{"compound": "6.25 cat.% Al + 3.12 cat.% Si co-doped tetragonal Hf₀.₅Zr₀.₅O₂ (P42/nmc) with compensating O vacancies on 1.56% of O sites", "system": "stress-free, one quasi-random Zr15Hf14Al2SiO63 cell", "method": "r2SCAN+rVV10", "remark": "the tetragonal cell is distorted, and is tetragonal only on average", "volume per cation [Å³]": 33.14}
{"compound": "Mo((CH3)3CN)(N(CH3)2) adsorbed on Mo(321)", "method": "RPBE//rev-vdW-DF2", "remark": "the same calculation in rev-vdW-DF2 missed its lab check; a ligand is bound by another atom than usual", "energy of formation from Mo(s), CH₄(g), NH₃(g) and H₂(g) [eV]": 4.71}
{"compound": "1.85 at.% Te-substituted Si (Fd-3m, impurity density 9.2×10²⁰ cm⁻³)", "system": "periodic array of neutral dopants, at the undoped r2SCAN lattice, no spin-orbit coupling", "method": "r²SCAN", "remark": "not checked against measurements", "folding-corrected band slope dE/dk at the Fermi surface relative to the undoped band's": 0.91, "Fermi-surface spectral weight of the unfolded band [%]": 76, "site-projected band weight on Te (Fermi surface) [%]": 13, "replaced-atom character of the undoped band at the Fermi surface [%]": 1.9}
{"compound": "2H-molybdenum diselenide", "space_group": "P6₃/mmc", "system": "tantalum interstitial (Taᵢ)", "method": "HSE", "remark": "a lower state may be missing; spin-orbit coupling matters here, and is left out; less sure for a partly filled d or f shell; this method missed its lab check", "charge-state transition level (−1/+2) referenced to the VBM [eV]": 0.93, "charge-state transition level (−1/+2) under the CBM [eV]": 0.49}
{"compound": "H interstitial near the nitrided SiO₂/4H-SiC interface on the polar (0001) and (000-1) faces", "system": "1.1 Å into the amorphous SiO2 from interface 1, the Si face, (0001), of 4H-SiC against nitrided SiO2, bonded to 1 C at charge +2, bonded to 1 Si at charge -1", "method": "HSE", "remark": "one site in one model; this method missed its lab check; includes rebonding", "fixed-geometry +1 → 0 level above the valence-band edge of 4H-SiC [eV]": 2.51, "energy gained by relaxing the defect in charge state 0 from the geometry of charge state +1 [eV]": 0.70, "fixed-geometry 0 → +1 level above the valence-band edge of 4H-SiC [eV]": 0.79, "energy gained by relaxing the defect in charge state +1 from the geometry of charge state 0 [eV]": 1.02, "1D configuration coordinate offset ΔQ, charge states +1/0 [amu^½ Å]": 7.0}
{"compound": "polar Pca2₁ phase of ZrO₂ with 18.8 cat.% Lu and compensating vacancies on 4.69% of O sites", "system": "stress-free, one quasi-random Zr26Lu6O61 cell", "method": "GGA-PBEsol", "remark": "not checked against measurements; the polar phase is strongly distorted", "orientationally averaged ε∞": 5.25}
{"compound": "OH-terminated m-HfO₂(1̄11) (terminal OH: 2.3 nm⁻², bridging OH: 2.3 nm⁻²)", "system": "surface O atom (bonded to 3 Hf, and to Hf of the adsorbate; 1.0 Å below the adsorbate-free surface's top heavy atom) beside the adsorbed product of the step (O)2Hf(C5H5)(NMe2)* + H2O → (O)2Hf(C5H5)(OH)* + HNMe2 (earlier: HfCp(NMe2)3 binds at O-H and loses NMe2 as HNMe2, then the grafted group loses NMe2 as HNMe2 to another O-H), coverage 0.76 per nm²", "method": "PBEsol ΔSCF on r2SCAN+rVV10 geometries", "remark": "its lab check passed, but had no case like this; the product may have lower forms", "BE(O 1s) relative to E_vac of the surface prior to adsorption (single-line experimental calibration) [eV]": 535.52, "O 1s BE shift from the substrate signal [eV]": 0.17}
{"compound": "nitrogen substituting for oxygen in amorphous InGaZnO₄", "system": "at an O site originally bonded to Zn at 1.91 Å, In at 2.09 Å, In at 2.18 Å, In at 2.27 Å", "method": "r²SCAN", "remark": "a learned potential made the glass; not checked against measurements, and a related check on crystals missed; the RPA puts such levels lower in energy; one site in one model", "charge-state transition level (−1/+1) under the CBM [eV]": 1.28}
{"compound": "ferroelectric t-PbTiO₃(001) (P4mm) between (001)-oriented platinum plates with no voltage across them", "system": "17 cation planes thick, ending in TiO2, at -2% biaxial strain, fcc Pt strained to fit the film, abrupt single-domain model, planes counted from the interface that the polarization points away from", "method": "r2SCAN+rVV10", "remark": "not checked against measurements", "average cation charge from Bader analysis in cation layer 7 [e]": 2.27, "average cation charge from Bader analysis in cation layer 8 [e]": 1.42, "average cation charge from Bader analysis in cation layer 9 [e]": 2.27, "average cation charge from Bader analysis in cation layer 10 [e]": 1.42, "average cation charge from Bader analysis in cation layer 11 [e]": 2.27, "average cation charge from Bader analysis in cation layer 12 [e]": 1.42}
{"compound": "gas-phase dissociative ionization e⁻ + Ir(OMe)2 → Ir(OMe)⁺ + OCH3 + 2 e⁻", "method": "CCSD(T)//ωB97X-D3(BJ)", "remark": "not checked against measurements; a ground state's spin is unsure", "thermochemical threshold at 0 K [eV]": 12.07}
{"compound": "wurtzite ZnO", "space_group": "P63mc", "system": "Pb on Zn's site, charge +2, atom: O with 3 Zn at 2.04 to 2.07 Å and 1 Pb at 2.09 Å, 2.1 Å from the defect", "method": "r²SCAN", "O Bader charge q (ground state) [e]": -1.16}
{"compound": "Cl-passivated Si(100)-2×1 with each dimer atom bonded to one Cl", "system": "reaction Cl* + B2H6 → H* + B2H5Cl, 1.18 nm² cell", "method": "ωB97M-V//r2SCAN+rVV10", "remark": "not checked against measurements", "energy of the adsorbed products relative to the separated reactants [eV]": 0.03, "energy of the separated products relative to the separated reactants [eV]": 0.31, "energy required to desorb the gaseous product [eV]": 0.29}
{"compound": "reaction Ru(EtCp)(dmpd)* + O* → Ru(CH3C(CH)CHC(CH2)CH3)(EtCp)* + OH* on Ru(10-15)", "system": "dmpd: 2,4-dimethylpentadienyl", "method": "harmonic transition-state theory on RPBE//rev-vdW-DF2", "common logarithm of the rate constant of the back reaction in s⁻¹ per site, at 300 °C and unit coverages": 0.0}
{"compound": "4L WSe₂ (AbA BaB AcA CaC)", "system": "sites lettered from the bottom, anions in capitals", "method": "rev-vdW-DF2", "remark": "not checked against measurements", "interlayer distance between the facing atomic planes of layers 1 and 2 from the bottom [angstrom]": 3.176, "interlayer distance between the facing atomic planes of layers 2 and 3 from the bottom [angstrom]": 3.185, "interlayer distance between the facing atomic planes of layers 3 and 4 from the bottom [angstrom]": 3.175}
{"compound": "a-Ga-Zn-O (cation ratio Ga:Zn = 1:1)", "system": "Ga atom (neighbours O at 1.81, 1.82, 1.85 and 1.91 Å; nearest metal Zn at 2.97 Å; 4.33 Å from the defect) at an O vacancy (charge +1; the missing O was bonded to 3 Ga; nearest metals Ga at 1.6 Å, Ga at 1.9 Å, Ga at 2.7 Å, Zn at 3.2 Å and Zn at 3.2 Å)", "method": "HSE06 on r2SCAN geometries", "remark": "not checked against measurements; a learned potential made the glass; this method's Ga and In couplings were 30 to 70% too small in two measured radicals; the isotropic part lacks core polarization; this form is never the stable one in HSE06", "isotropic hyperfine parameter for ⁶⁹Ga [MHz]": 23.6, "principal hyperfine parameter Aii(⁶⁹Ga), smallest by absolute value [MHz]": 21.0, "principal value of A(⁶⁹Ga) with the second-largest magnitude [MHz]": 21.8, "⁶⁹Ga hyperfine coupling Azz (largest-magnitude principal value) [MHz]": 27.9}
{"compound": "YPtSn", "space_group": "Pnma", "system": "r2SCAN structure, axes b < a < c", "method": "PBEsol + Boltzmann transport with a constant mean free path", "remark": "the same calculation in r2SCAN missed its lab check; a component's sign depends on the scattering that is assumed; so anisotropic that a polycrystal's value can lie far from the mean", "low-field Hall coefficient R0 for H ∥ a at T = 295 K [×10⁻¹⁰ m³/C]": 5.54, "ordinary Hall coefficient for B ∥ b and ωcτ ≪ 1 at 295 K (RH < 0 for electrons) [×10⁻¹⁰ m³/C]": -2.22, "ordinary Hall coefficient R0 in the low-field limit (T = 295 K, H ∥ c, negative for electrons) [×10⁻¹⁰ m³/C]": 2.56, "directionally averaged low-field Hall coefficient R0 at T = 295 K [×10⁻¹⁰ m³/C]": 1.96}
{"compound": "free pair of neutral helium and scandium atoms", "system": "lowest electronic state found, relative to the separate atoms", "method": "scalar-relativistic ωB97M-V", "remark": "not checked against measurements", "energy relative to the separated atoms at R = 0.6 Å [eV]": 79.26, "energy relative to the separated atoms at R = 0.7 Å [eV]": 51.06, "energy relative to the separated atoms at R = 0.8 Å [eV]": 34.39, "energy relative to the separated atoms at R = 0.9 Å [eV]": 23.46, "energy relative to the separated atoms at R = 1 Å [eV]": 15.91, "energy relative to the separated atoms at R = 1.1 Å [eV]": 10.68}
{"compound": "4H-SiC", "space_group": "P63mc", "system": "Mg on Si's site, on the quasi-cubic site of Si, net spin 2 μB at charge 0 and 1 μB at charge -1", "method": "r²SCAN", "mass-weighted lattice relaxation ΔQ between the 0 and -1 charge states [amu^½ Å]": 0.66, "maximum ionic displacement between the 0 and -1 charge states [angstrom]": 0.05}
{"compound": "diamond-cubic germanium", "system": "substitutional copper dopant (CuGe)", "method": "r2SCAN with HSE06 band edges", "remark": "a further charge may be stable; a charge may not be stable; this method missed its lab check", "q_min (lowest stable charge state) [e]": -3}
{"compound": "In-Ga-Zn oxide (amorphous, 1:1:4 metal atomic ratio)", "system": "Zn atom (bonded to 5 O; to 4 O without the defect; 3.02 Å from the defect) at an O vacancy (charge 0; the missing O was bonded to 4 Zn; nearest metals Zn at 1.7 Å, Zn at 1.9 Å, Zn at 1.9 Å, Zn at 3.0 Å and In at 3.4 Å)", "method": "LAK on r2SCAN geometries", "remark": "such values missed their lab check; a learned potential made the glass", "C_Q(⁶⁷Zn) [MHz]": 39.4}
{"compound": "gas-phase DEA reaction SeH(SH) + e⁻ → Se(SH)⁻ + H", "method": "PBE0-D3(BJ)//ωB97X-D3(BJ)", "remark": "not checked against measurements", "thermochemical threshold at 0 K [eV]": 0.88}
{"compound": "amorphous Ta₂O₅ film surface with an areal OH density of 4.7/nm²", "system": "reaction O-H* + HfCl4 → O-HfCl3* + HCl at a full inhibitor layer of butanethiol (bound by BuSH + OH* → C4H9S* + H2O; 3.1 per nm²), 1.27 nm² cell, gas at 10 Pa", "method": "transition-state theory on rev-vdW-DF2//r2SCAN+rVV10", "remark": "not checked against measurements; an unconfirmed saddle; one patch of a glass that a learned potential made; the slab has a lower form; with estimated vibrations", "Arrhenius Ea of the reaction from the adsorbed state at 250 °C [eV]": 0.71, "log10 of the first-order rate constant for reaction of the adsorbed species, in s⁻¹, at 250 °C": 6.3, "log10 of the probability of reaction per gas-surface collision at 250 °C": -0.3}
{"compound": "a-In-Ga-O (cation ratio In:Ga = 2:1)", "system": "In atom (neighbours O at 2.07, 2.10, 2.12, 2.26 and 2.36 Å; H at 1.87 Å; nearest metal Ga at 3.04 Å; 1.87 Å from the defect) at interstitial H (charge -1; as H on metal; nearest metals In at 1.9 Å, In at 2.0 Å, In at 2.4 Å, Ga at 2.7 Å and Ga at 3.2 Å)", "method": "r²SCAN", "remark": "not checked against measurements; a learned potential made the glass; usually not the lowest form at this charge; without the cell's charged background, about 0.2 eV higher per unit of positive charge; with the core hole its sign may differ", "initial-state ΔBE(In 1s) vs. the In mean in the defect-free film [eV]": -0.23, "initial-state In 1s core-level shift (CLS) from the same atom's binding energy in the pristine structure [eV]": 0.35}
{"compound": "Sr adatom on free-standing 1L 1H-TaS₂ with one V_Ta point defect", "system": "at its deepest site", "method": "rev-vdW-DF2", "out-of-plane distance from the centre plane of the sheet [angstrom]": 3.23, "electrons lost by Sr according to Bader charge analysis [e]": 1.50, "Hirshfeld magnetic moment of Sr [μB]": 0.00, "total magnetic moment [μB]": 0, "closest Sr–S distance [angstrom]": 2.72}